DFT results

r2SCAN meta-GGA predicts that tetragonal Ga2Rh2CoMnTi2 in P-4m2 has a volume-specific absorption cross-section σ_abs/V of a small sphere in H₂O (400–700 nm) of 9.3 μm²/μm³ and a volume-specific absorption cross-section σ_abs/V of a small sphere in H₂O (700–1350 nm) of 4.5 μm²/μm³.